Simulation summary

Task: estimate the revPBE result for HfW2TiO8 (Cmm2).
Answer: density of states within about 0.4 eV of the Fermi level 0.456 states/eV per atom

Task: estimate the GFN1-xTB (tight binding) result for trigonal W4S7Se (P3m1) (strained +1.8% in shear between [1-100] and [0001]).
Answer: mean electron effective mass 0.60 m_e

Q: What does GGA-PBEsol give for hexagonal Nb3C2 (P6_3/mmc)?
A: The formation energy is -0.42 eV/atom.

Task: estimate the GGA-PBEsol result for trigonal SrHg2CO (P3m1).
Answer: density of states within about 0.2 eV of the Fermi level 0.230 states/eV per atom

Q: What does GW (G₀W₀@PBE) give for tetragonal PZT 50/50 (P4mm)?
A: The theoretical band gap is 2.87 eV.

Q: What does r²SCAN give for orthorhombic Ru3RhCo2Al6 (Cmmm) (+1.6% (001) biaxial strain, out-of-plane dimension fixed)?
A: The mean distance to the nearest neighbour is 2.549 Å, the shortest distance from Co to its first shell of neighbours is 2.532 Å and the longest distance from Co to its first shell of neighbours is 2.557 Å.

Task: estimate the GGA-PBE result for monoclinic HfSn3O8 (C2/m).
Answer: density 7.272 g/cm³, mean distance to the nearest neighbour 2.085 Å, lattice constant a 9.665 Å, lattice constant b 6.477 Å, lattice constant c 4.834 Å and β of the conventional cell 90.17 °

Task: estimate the GGA-PBE result for orthorhombic BAl3PSbAs2 (Amm2) (remark: doubtful).
Answer: mean electron effective mass 0.25 m_e

Task: estimate the MACE-MPA-0 (machine-learned potential) result for tetragonal Au2Cu2InBi (I4mm).
Answer: formation energy -0.05 eV/atom

Q: What does GGA-PBEsol give for hexagonal Th5Sb3 (P6_3/mcm) (constrained to the Th5Bi3 lattice)?
A: The theoretical band gap is 0.00 eV.

Q: What does GGA-PBEsol give for orthorhombic SRO (Imma) (under biaxial strain of -3% in the (001) plane)?
A: The lattice constant a is 5.322 Å, the lattice constant b is 7.544 Å, the lattice constant c is 5.736 Å, the density is 6.827 g/cm³, the mean distance to the nearest neighbour is 2.053 Å and the shortest distance from Sr to its first shell of neighbours is 2.442 Å.
As measured, unstrained SrRuO3 (orthorhombic perovskite, Pnma) has a density of 6518 kg/m³.

Q: What does PBE+U give for tetragonal K2EuNb2O7 (I4/mmm)?
A: The largest spin moment on one atom is 6.650 μB.